Calculated properties

| Crystal | Symmetry | System | Theory | Remark | Defect formation energy [eV] |
|---|---|---|---|---|---|
| ThTa2O7 | P-1 | neutral O vacancy (site 7 of 7), 40-atom cell, from the pure elements | BEEF-vdW | doubtful: it includes the strain energy of another functional's geometry | 5.10 |
| In7NAs6 | R3m | neutral In vacancy (site 2 of 7), 42-atom cell, from the pure elements | DFT-r2SCAN | - | 2.15 |
| Y3Ir2NiAl3 | P31m | neutral vacant Y site (VY), 27-atom cell, chemical potentials of the pure elements | PET-OMAD-S (machine-learned potential) | - | 3.85 |
| ordered GeS0.25Se0.25Te0.5 | R3m | neutral Ge-on-S antisite defect (GeS), 32-atom cell, chemical potentials of the pure elements | DFT-r2SCAN | - | 1.62 |
| Cs2AgCuO4 | Amm2 | neutral vacant Cu site (VCu), 32-atom cell, chemical potentials of the pure elements | DFT-HSE06 | doubtful: it includes the strain energy of another functional's geometry | 5.20 |
| AgGaGeSe4 | I-4 | neutral vacant Ga site (VGa), 56-atom cell, chemical potentials of the pure elements | DFT-HSE06 | doubtful: it includes the strain energy of another functional's geometry | 3.70 |
| Na2YScSe4 | P2/m | neutral Y vacancy, 32-atom cell, from the pure elements | r2SCAN+D3(BJ) | - | 9.18 |
| Pd9CuBi2 | P4/mmm | neutral vacant Bi site (VBi), 24-atom cell, chemical potentials of the pure elements | N12 | doubtful: it includes the strain energy of another functional's geometry | 3.40 |
| Cd2HgTe3 | P3m1 | neutral Hg vacancy (site 1 of 2), 36-atom cell, from the pure elements | DFT-r2SCAN | doubtful | 1.87 |
| Zr3Ta4C7 | P1 | neutral interstitial C (C_i), 42-atom cell, chemical potentials of the pure elements | DFT-r2SCAN | - | 4.17 |
| Ba2Cu2HfS5 | C2/m | neutral S vacancy (next to 2 Cu), 30-atom cell, from the pure elements | r2SCAN+D3(BJ) | - | 3.99 |
| cubic Laves phase ZrCo2 | - | neutral vacant Zr site (VZr), supercell size: 24 atoms, chemical potential limit: Co-rich | WC | doubtful: it includes the strain energy of another functional's geometry | 1.02 |